First-principles data

rhombohedral BaGa2Al2O7 (#155) / r²SCAN (remark: doubtful) / mh* (harmonic average over directions): 5.984 m₀
C10H4N2S2 (P21/c), +3% biaxial strain in the (010) plane / rVV10 / mh* (harmonic average over directions): 2.464 m₀
monoclinic CaTiCl5 (#15) / r²SCAN (remark: doubtful) / mh* (harmonic average over directions): 4.585 m₀
tetragonal Pb2CdHgSe4 (#121) / mTASK (remark: doubtful) / mh* (harmonic average over directions): 0.810 m₀
La2YScO6 (P-6m2) / GGA-PBEsol / mh* (harmonic average over directions): 1.534 m₀
orthorhombic MgYNO (#29) / OFR2 (remark: doubtful) / mh* (harmonic average over directions): 0.439 m₀
trigonal CsNaTeSe (#156) / HSE (remark: doubtful: two programs disagree under PBEsol) / mh* (harmonic average over directions): 1.540 m₀
rhombohedral CIN (#160) / HSE06+D3 (remark: doubtful) / mh* (harmonic average over directions): 2.038 m₀
cubic BaMgBiTaO6 (#216) / GGA-PBEsol (remark: doubtful) / mh* (harmonic average over directions): 1.510 m₀
Ti3Pt2NiSi3 (P3m1) / SCAN / mh* (harmonic average over directions): 2.441 m₀
triclinic C8H12O4 (#2), pressure: 6 GPa / rVV10 / mh* (harmonic average over directions): 2.082 m₀
Ca2LaInCu2Se6 (Pm) / GGA-PBEsol (remark: doubtful) / mh* (harmonic average over directions): 0.995 m₀
monoclinic Mg2Al2ZnS6 (#12) / r²SCAN / mh* (harmonic average over directions): 0.739 m₀
orthorhombic Rb2Ag2HfO4 (#21) / r²SCAN / mh* (harmonic average over directions): 1.497 m₀
orthorhombic AgNCO (#63), pressure: 8 GPa / r²SCAN+D3(BJ) / mh* (harmonic average over directions): 0.712 m₀
rhombohedral Ga2YB2N5 (#160) / GGA-PBEsol / mh* (harmonic average over directions): 0.616 m₀ / 50th-percentile optical transition energy: 6.737 eV
monoclinic C10H2I2O2S2 (#14) / r²SCAN+D4 / mh* (harmonic average over directions): 1.466 m₀
monoclinic Ba2Mg2Sb3 (#12), +1% [001] uniaxial strain / GGA-PBEsol (remark: doubtful: the gap is so narrow that the bands may be inverted) / mh* (harmonic average over directions): 0.383 m₀
Cs2SI2Br4 (I4/mmm) / TASK (remark: doubtful) / mh* (harmonic average over directions): 1.211 m₀
monoclinic Cd3Zn3SSe5 (#8) / GGA-PBEsol / mh* (harmonic average over directions): 0.233 m₀
rhombohedral KScBi2O6 (#146) / WC / mh* (harmonic average over directions): 1.079 m₀
rhombohedral Ag3NO3Se (#161), +1% [1-100] uniaxial strain / r²SCAN (remark: doubtful) / mh* (harmonic average over directions): 1.514 m₀
trigonal BeSe (#164), in the unit cell of BeS / LDA / mh* (harmonic average over directions): 0.419 m₀
Ba3Pb5O8 (I4mm) / LDA (remark: doubtful: it relaxed to a cell whose proportions differ from the given one's by over 8%) / mh* (harmonic average over directions): 3.219 m₀